Simulation summary

Ti2S3O (space group Amm2, orthorhombic), +1.6% uniaxial strain along [010], other dimensions held | PET-OMat-S (machine-learned potential) | strain energy Es 2.764 meV per atom | uniaxial normal stress (compression negative) 3.137 GPa
AgCuHgI4 (space group P222, orthorhombic), -2% biaxial strain in the (001) plane | GFN1-xTB (tight binding) | strain energy Es 2.818 meV per atom | mean biaxial stress (tension positive) -0.640 GPa